Compound; Functional; Total (electronic + ionic) dielectric constant; experiment
cubic perovskite strontium titanate; LDA+U; 117.1; static permittivity = 300 (cubic)